First-principles data

Compound; Functional; Result
Pm-3m LaB6(111) on P-4m2 AlInAs2(100) [zincblende (110)]; r2SCAN+rVV10; "shortest nearest-neighbour distance across the interface 2.11 Å; interfacial dipole shift -0.870 eV"
SnSe(010) [Cmcm] grown on SiC(100) [F-43m], coincidence cell 2; r2SCAN+rVV10; "shortest nearest-neighbour distance across the interface 2.18 Å; interfacial dipole shift -0.746 eV"
Pt(111) grown on BaSnF6(11-20); r2SCAN+rVV10; "shortest nearest-neighbour distance across the interface 2.50 Å; interfacial dipole shift 0.366 eV"
Ag(110) grown on CuInTe2(110), coincidence cell 2; r2SCAN+rVV10; "shortest nearest-neighbour distance across the interface 2.60 Å; interfacial dipole shift -0.361 eV"
Cmcm LaRh(111) on Aea2 Si2CN4(100); r2SCAN+rVV10; "shortest nearest-neighbour distance across the interface 2.31 Å; interfacial dipole shift -1.72 eV"
Fm-3m Pt(111) on P63/mmc WSe2(0001); r2SCAN+rVV10; "shortest nearest-neighbour distance across the interface 2.61 Å; interfacial dipole shift 1.17 eV"
P63/mmc PtSb(10-10) on F-43m ZnSe(110); r2SCAN+rVV10; "shortest nearest-neighbour distance across the interface 2.74 Å; interfacial dipole shift -0.424 eV"
Ir(100) grown on NiO(100); r2SCAN+rVV10; "shortest nearest-neighbour distance across the interface 2.13 Å; interfacial dipole shift 1.53 eV"
Pcca BiGaO3(001) on Fddd BaAu2P4(001); r2SCAN+rVV10; shortest nearest-neighbour distance across the interface 1.60 Å
Imm2 Cu2GeTe3(010) on P21/m HfSe3(001); r2SCAN+rVV10; "shortest nearest-neighbour distance across the interface 3.48 Å; interfacial dipole shift -0.225 eV"
HfTe3(001) grown on NdBO3(011); r2SCAN+rVV10; "shortest nearest-neighbour distance across the interface 3.27 Å; interfacial dipole shift 0.225 eV"
HoHg(111) grown on BeO(10-10); r2SCAN+rVV10; "shortest nearest-neighbour distance across the interface 2.32 Å; interfacial dipole shift -0.241 eV"
IrGe4(0001) grown on BaSiO3(001); r2SCAN+rVV10; "shortest nearest-neighbour distance across the interface 1.96 Å; interfacial dipole shift 2.57 eV"
In(110) grown on KPrTe2(0001), coincidence cell 3; r2SCAN+rVV10; "shortest nearest-neighbour distance across the interface 3.13 Å; interfacial dipole shift 2.85 eV"
TiAl(001) grown on CeO2(111); r2SCAN+rVV10; "shortest nearest-neighbour distance across the interface 1.86 Å; interfacial dipole shift 0.209 eV"
TiN(100) grown on CaNb2O4(100); r2SCAN+rVV10; "shortest nearest-neighbour distance across the interface 2.19 Å; interfacial dipole shift -0.499 eV"
MoB(001) grown on SrZn2As2(0001); r2SCAN+rVV10; "shortest nearest-neighbour distance across the interface 2.13 Å; interfacial dipole shift 0.923 eV"
Pd2Si(11-21) grown on trigonal GeO2(10-10); r2SCAN+rVV10; shortest nearest-neighbour distance across the interface 1.67 Å
NdGa2(10-11) grown on ZnCN2(100); r2SCAN+rVV10; "shortest nearest-neighbour distance across the interface 2.34 Å; interfacial dipole shift 0.842 eV"
I4/mmm Pt2Si(100) on Ima2 Sr2In2O5(100); r2SCAN+rVV10; shortest nearest-neighbour distance across the interface 1.62 Å
Cu(100) grown on monoclinic BiVO4(010); r2SCAN+rVV10; "shortest nearest-neighbour distance across the interface 1.98 Å; interfacial dipole shift -0.518 eV"
P-6m2 MoP(0001) on R-3m Ge4As2Te7(0001); r2SCAN+rVV10; "shortest nearest-neighbour distance across the interface 2.45 Å; interfacial dipole shift -0.239 eV"
Al(111) grown on Sc2S3(001); r2SCAN+rVV10; "shortest nearest-neighbour distance across the interface 2.43 Å; interfacial dipole shift -0.169 eV"
R-3m Sr2NBr(10-14) on P3221 SiO2(10-10); r2SCAN+rVV10; shortest nearest-neighbour distance across the interface 1.57 Å
Fm-3m Cu(111) on R-3m MgB9N(0001); r2SCAN+rVV10; "shortest nearest-neighbour distance across the interface 2.09 Å; interfacial dipole shift 0.305 eV"
Pnnm PtGe2(110) on Pmc21 AlInN2(100) [wurtzite (11-20)]; r2SCAN+rVV10; "shortest nearest-neighbour distance across the interface 1.91 Å; interfacial dipole shift 0.918 eV"
P63/mmc Ti(10-10) on Pbcn CaB2O4(001), fit 2; r2SCAN+rVV10; "shortest nearest-neighbour distance across the interface 1.92 Å; interfacial dipole shift 1.38 eV"
P63/mmc NiSb(10-11) on Cc Cu2SiSe3(010); r2SCAN+rVV10; "shortest nearest-neighbour distance across the interface 2.24 Å; interfacial dipole shift -0.332 eV"
WC(10-10) grown on FeF2(001); r2SCAN+rVV10; "shortest nearest-neighbour distance across the interface 1.96 Å; interfacial dipole shift 1.67 eV"
P6/mmm YbSi2(11-21) on Pm-3m CsCl(110); r2SCAN+rVV10; "shortest nearest-neighbour distance across the interface 2.71 Å; interfacial dipole shift 1.11 eV"
WSi2(110) grown on rhombohedral BaTiO3(11-20); r2SCAN+rVV10; "shortest nearest-neighbour distance across the interface 2.03 Å; interfacial dipole shift 0.685 eV"
Au(111) grown on AgCuS(001); r2SCAN+rVV10; "shortest nearest-neighbour distance across the interface 2.44 Å; interfacial dipole shift 0.0296 eV"